Simulation summary

| Compound | Case | Theory | Remark | Result |
|---|---|---|---|---|
| initially bare rutile TiO2(110), after adsorbing 0.9 HBr per nm² | 1.15 nm² cell | r2SCAN+rVV10 | from a provisional projection; sensitive to the slab's thickness | initial-state average ICOHP of the back bonds to Ti left unbroken, for surface O that gains 1 added H neighbours -6.06 eV; back-bond strength as mean ICOHP after modification, intact O–Ti bonds of surface O bonded to 1 added H -3.65 eV |
| rearranged form of bare C54-TiSi2(001), after adsorbing 23.0 H per nm² | cell area 1.57 nm² | r2SCAN+rVV10 | a rebuilt layer, which a real surface needn't reach; from a provisional projection | bond-averaged ICOHP before surface treatment for the retained back bonds to titanium of a raised surface silicon atom binding 3 added H -1.87 eV; mean ICOHP after surface treatment for the intact silicon–titanium back bonds of a lifted surface Si attached to 3 added H -1.19 eV |